Simulation summary

C4H4Cl6Ga2N2 in P2_1/c was studied in r2SCAN+rVV10, where its mean Bader atomic volume of gallium equals 10.5 Å³, its mean Bader atomic volume of carbon equals 10.1 Å³, its mean Bader atomic volume of nitrogen equals 13.1 Å³, its mean Bader atomic volume of hydrogen equals 5.4 Å³ and its mean Bader atomic volume of chlorine equals 34.1 Å³.

Sr6In3Al in P2_1/m was studied in r2SCAN, where its mean Bader atomic volume of strontium equals 24.2 Å³, its mean Bader atomic volume of indium equals 52.1 Å³ and its mean Bader atomic volume of aluminum equals 55.2 Å³.

Within r2SCAN, Tm6UO12 in R-3 is found to have a mean Bader atomic volume of thulium of 12.3 Å³, a mean Bader atomic volume of uranium of 14.3 Å³ and a mean Bader atomic volume of oxygen of 13.8 Å³.

Within r2SCAN, LaRhGe2 in Immm is found to have a mean Bader atomic volume of lanthanum of 21.3 Å³, a mean Bader atomic volume of rhodium of 20.3 Å³ and a mean Bader atomic volume of germanium of 20.2 Å³.

Within r2SCAN, SrPd3As in P4/nmm is found to have a mean Bader atomic volume of strontium of 17.8 Å³, a mean Bader atomic volume of palladium of 20.4 Å³ and a mean Bader atomic volume of arsenic of 18.8 Å³.

Within r2SCAN, TaRhIrCu in F-43m is found to have a mean Bader atomic volume of tantalum of 11.9 Å³, a mean Bader atomic volume of rhodium of 15.9 Å³, a mean Bader atomic volume of iridium of 18.8 Å³ and a mean Bader atomic volume of copper of 10.7 Å³.

Within r2SCAN, ZrNbO4 in C2/m is found to have a mean Bader atomic volume of zirconium of 11.0 Å³, a mean Bader atomic volume of niobium of 10.4 Å³ and a mean Bader atomic volume of oxygen of 15.2 Å³.

La8NiRh5 in I-4 was studied in r2SCAN, where its mean Bader atomic volume of lanthanum equals 23.7 Å³, its mean Bader atomic volume of nickel equals 25.8 Å³ and its mean Bader atomic volume of rhodium equals 29.3 Å³.